formula; system; method; strain energy Es [meV atom⁻¹]; uniaxial stress (tension positive) [GPa]
L21 Fe2MnSi; +2% axial strain along [111] at fixed cross-section; PET-OMat-S (machine-learned potential); 6.186; 8.969